DFT results

Within r2SCAN+SOC, a (110)-oriented NbAu4Ag surface (P4/mmm) (4.1 Å thick layer) is found to have a vacuum work function of 4.69 eV.
The (100) surface of TiRhSi (Pnma) (12.4 Å film) was studied in r²SCAN, where its vacuum work function equals 3.37 eV.
a (110)-oriented VAgAl2 surface (P4/mmm) (9.7 Å thick layer) was studied in WC, where its vacuum work function equals 4.40 eV.
The (100) surface of PbO2 (Pnma) (16.3 Å film) was studied in r²SCAN, where its vacuum work function equals 7.12 eV.
Within HSE06, a (100)-oriented Ca6ZnAl surface (I4/mmm) (13.2 Å thick layer) is found to have a vacuum work function of 2.98 eV.
Within PBEsol, a (110)-oriented Ti2CO surface (I41/amd) (6.0 Å thick layer) is found to have a vacuum work function of 3.37 eV.
a (110)-oriented Mg2Pd3Zn surface (P4/mmm) (6.3 Å thick layer) was studied in r²SCAN, where its vacuum work function equals 4.17 eV.
a (110)-oriented Zr2NbRh surface (P4/mmm) (7.0 Å thick layer) was studied in PBEsol, where its vacuum work function equals 4.21 eV.
The (101) surface of CaLaCo4As4 (P4/mmm) (3.7 Å film) was studied in r²SCAN (remark: doubtful), where its vacuum work function equals 4.52 eV.
A freestanding sheet of MnPtSe4 (C2/m) (2-layer-thick film) was studied in rVV10 (remark: not the ground state), where its vacuum work function equals 5.24 eV.
A (0001) slab of MgAg3 (thickness: approx. 7 Å) was studied in PBEsol, where its vacuum work function equals 4.35 eV.
Within HSE06, a (100)-oriented Ru2AlP surface (Cmcm) (6.1 Å thick layer) is found to have a vacuum work function of 4.49 eV.
Within HISS, the (110) surface of MoPt2SiGe2 (Pmc21) (9.9 Å film) is found to have a vacuum work function of 4.85 eV.
Within HISS, a (110)-oriented Zr5TaZn4 surface (P4/mmm) (4.7 Å thick layer) is found to have a vacuum work function of 3.73 eV.
The (10-10) surface of Au5Ag (P-62m) (17.2 Å film) was studied in r²SCAN, where its vacuum work function equals 4.98 eV.
Within OFR2, a (001)-oriented IrGaGe2 surface (Cmcm) (11.7 Å thick layer) is found to have a vacuum work function of 4.43 eV.